r2SCAN run on Sc12Co6Sb (Im-3) finished: bulk modulus = 78 GPa
r2SCAN+rVV10 run on ordered MgTe0.2Se0.4S0.4 (I-4m2, no. 119) finished: bulk modulus = 51 GPa